Calculated properties

Calculations on NaAgF2 (space group P3m1) with vdW-DF2 yield a calculated smallest direct gap of 1.093 eV. With PET-OMat-S (machine-learned potential), we obtain for tetragonal Pb$_{2}$GaSbO$_{6}$ (space group P4/mmm) (remark: without LO-TO splitting) a highest phonon wavenumber at q = 0 (without LO–TO splitting) of 680 cm⁻¹.